{"compound": "ordered In0.25Al0.75As", "space_group": "P-43m, No. 215", "system": "bromine on the arsenic site, ordered alloy", "method": "DFT (r2SCAN)", "Bader charge of the Br atom (defect charge +2) [e]": -0.82, "Bader charge of the Br atom (defect charge 0) [e]": -0.89}